Simulation summary

Within DFT (PBEsol), Ti3AlC2 [P63/mmc] is found to have an E_f of -0.83 eV/atom.
Within r2SCAN meta-GGA, the Au₂NaZn₃(101̄0) surface [P6/mmm, #191] (remark: on the NaZn side of (10−10), C next to Na and Zn, H to Zn) is found to have an activation barrier E_a for dissociative adsorption of CH₄(g) calculated with the r2SCAN functional of 1.861 eV, a ΔE‡_diss(CH₄*, r²SCAN) of 1.95 eV and a r2SCAN TS energy for CH₄ dissociation relative to the gas-phase molecule and clean surface of 1.86 eV.
KReO4 [I41/a] was studied in r²SCAN+rVV10, where its theoretical smallest direct band-gap energy E_g,dir equals 4.53 eV.
Ba₂O₃Zn [C2/c, #15] was studied in r2SCAN meta-GGA, where its magnetization M equals 0.00 μ_B/atom.
A hydrogen interstitial defect in As₂Bi₄S₃ [P3̄m1, #164] was studied in a hydrogen-like model (on r²SCAN+rVV10's band mass) (remark: a hydrogen-like estimate), where its depth of the defect's deepest level from the nearer band edge equals 0.00 eV and its defect donor level below the conduction band edge equals 0.00 eV.
Within r2SCAN meta-GGA, the sigma-phase AlNb₂(201) surface is found to have a specific surface energy of 2.49 J/m².
Within HSE06 hybrid DFT, AgBHg₂S₄ [Pmn2₁, #31] is found to have a theoretical smallest direct band-gap energy E_g,dir of 1.70 eV and a theoretical energy gap including spin-orbit interaction of 1.69 eV.
La₄Ru [I4₁/amd, #141] was studied in DFT (PBEsol), where its density equals 6.75 g/cc, its formation energy with respect to competing phases equals -6 meV atom⁻¹ and its Fermi-level density of states equals 1.18 per eV per atom.
the PaPt₃(101̄0) surface [P6₃/mmc, #194] was studied in r2SCAN meta-GGA, where its specific surface energy equals 1.61 J/m².
The neutral selenium vacancy in Na₄Se₄Sn [P4̄2₁c, #114] was studied in r2SCAN meta-GGA, where its vacancy-induced change in total magnetic moment equals 0.00 μB.
Within r2SCAN meta-GGA, Mo₂Nb₃Ti₄ [P1̄, #2] is found to have an E_f of -0.03 eV/atom.
A helium interstitial defect in C40 niobium disilicide [P6₂22, #180] was studied in OFR2 (remark: in a cell of 18 atoms), where its binding energy E_b of one inserted He atom equals -3.57 eV and its partial atomic volume of a single added He atom equals 8.9 Å^3.